formula  space group  case  theory  theoretical energy band gap [eV]
LiS2  P21/c  -  r²SCAN  0.55
NbIrCuAl  F-43m  cell parameters taken from NbCoCuAl  PBEsol  0.00
YScPt  P4/nmm  -  HSE06  0.00
Pb5SnS5Te  P3m1  (11-20)-plane biaxial strain: -3%  rVV10  0.00
CaAuAs  P-6m2  uniaxially strained by +4.5% along [1-100], zero transverse strain  PBEsol  0.00
AgGaSTe  I212121  -  r2SCAN+D3(BJ)-ATM  1.09
CdSnS2  Pmc21  on the lattice of PbSnS2  r2SCAN+rVV10  0.00
TiZn2Si  P4/mmm  +1% biaxial strain in the (001) plane  r²SCAN  0.00
Mn6N  P-31m  (0001)-plane biaxial strain: -0.8%  HSE06  0.00
MnCuSe2  P-4m2  -  rVV10  0.00
In5NP4  R3m  -  HISS  0.29
Ba3SrTa2O9  P-3m1  (10-10)-plane biaxial strain: +2.4%  HSE06  4.96